Simulation summary

LAK on r2SCAN geometries run on amorphous InGaZnO4 of low density (5.53 g/cm³), O atom (neighbours Ga at 1.81 Å (which has 5 O), Zn at 1.92 Å (4 O), Zn at 1.93 Å (4 O); 3.36 Å from the defect) at an O vacancy (charge 0; the missing O was bonded to 2 In and 1 Ga; nearest metals Ga at 1.2 Å, In at 1.8 Å, In at 2.6 Å, Ga at 3.3 Å and Zn at 3.6 Å) (remark: such values missed their lab check; a learned potential made the glass; the sign means little, as η is near 1) finished: ¹⁷O quadrupolar coupling constant C_Q = 3.26 MHz, EFG asymmetry parameter η = 1